LaVO3 (space group R-3c), +4.5% shear strain between [11-20] and [1-100] by AM05 => density of states within about 0.2 eV of the Fermi level 0.572 states/eV per atom, spin polarisation near the Fermi level 88.83 %, largest spin moment on one atom 1.656 μB [observed: unstrained LaVO3 (phase not stated): ordered moment = 1.3 μB (for V, C-type antiferromagnetic phase, approximate)]